DFT results

Ba2MoO6Pm (C2/m) was studied in HSE (remark: 4f moments left out), where its sizes of the largest moments within atomic spheres (Mo) equals 0.50 μB.

Within HSE, Na2NiO4Tl (P2/m) is found to have a sizes of the largest moments within atomic spheres (Ni) of 0.97 μB.

Within HSE, Te3TiZr (P2_1/m) is found to have a sizes of the largest moments within atomic spheres (Ti) of 0.83 μB and a sizes of the largest moments within atomic spheres (Zr) of 0.17 μB.

Within HSE, Ag3Ca2F8 (C2/m) is found to have a sizes of the largest moments within atomic spheres (Ag) of 0.31 μB.